Calculated properties

Task: estimate the DD-PBE0 on HSE06 geometries result for Cd_Ge in diamond-cubic germanium (at the measured lattice, charge -1, spin 1/2, about Cs symmetry, nucleus: Ge with 3 Ge at 2.42 to 2.43 Å and 1 Cd at 2.58 Å, with the most spin) (remark: probably depends on the cell's size; sensitive to the k-mesh; the isotropic part lacks core polarization).
Answer: isotropic ⁷³Ge hyperfine constant -21.2 MHz and anisotropic ⁷³Ge hyperfine coupling constant b (A∥ = a + 2b) -8.74 MHz